compound, case, method, remark, enthalpy change from the free reactants at 298 K [kJ/mol]
the reactant complex of the gas-phase abstraction Rh(EtCp)(chd) + CH3 → Rh(cyclo[C(CH2CH2)CHCHCHCH])(chd) + CH4, "doublet; chd: 1,3-cyclohexadiene", ωB97M-V//ωB97X-D3(BJ), not checked against measurements, -5.2
the reactant complex of the gas-phase protolysis Ti(CH3)Cl3 + CH3CH(CH3)OH → Ti(CH3CH(CH3)O)Cl3 + CH4, singlet, PBE0-D3(BJ)//ωB97X-D3(BJ), not checked against measurements, -48.6
the reactant complex of the gas-phase reaction Hf(CH3O)(MeCp)2(CH3) + Si(O)(OSiH3)2 → Hf(OSi(OCH3)(OSiH3)2)(MeCp)2(CH3), "singlet; second reactant: a molecular model of a silanone, which is an Si=O; surface modeled: silica", PW6B95-D3(BJ)//ωB97X-D3(BJ), not checked against measurements, -198.9
the reactant complex of the gas-phase ligand exchange SiH2ClCH3 + AlH3 → SiH3Cl + AlH2(CH3), singlet, PBE0-D3(BJ)//ωB97X-D3(BJ), not checked against measurements, -41.6
the product complex of the gas-phase oxygen transfer Ir(CH2CHCH2)(CO)2 + N2O → IrO(CH2CHCH2)(CO)2 + N2, singlet, PW6B95-D3(BJ)//ωB97X-D3(BJ), not checked against measurements; spin-contaminated, 82.1
intermediate of the gas-phase reaction Hf(CH3O)(MeCp)2(CH3) + HOSiH2OSiH2OH → Hf(OSiH2OSiH2OH)(CH3O)(MeCp)2 + CH4, "singlet, whose only reacting bonds are the old H-O and the new H-C, off the path; path: direct proton transfer from the second OH; second reactant: a molecular model of a pair of neighbouring silanols; surface modeled: silica", PW6B95-D3(BJ)//ωB97X-D3(BJ), not checked against measurements, -225.4
prereaction complex for gas-phase formation of RhHBrCl(PF3) from RhCl(PF3) and HBr by oxidative addition (OA), multiplicity = 3, PBE0-D3(BJ)//ωB97X-D3(BJ), not checked against measurements, -51.4
"gas-phase ligand-exchange intermediate (reactants PtCl2(CO)2 + GeH4, products PtHCl(CO)2 + GeH3Cl)", "singlet state, reacting bonds present: old Pt–Cl and new Pt–H only", ωB97M-V//ωB97X-D3(BJ), not checked against measurements, 19.3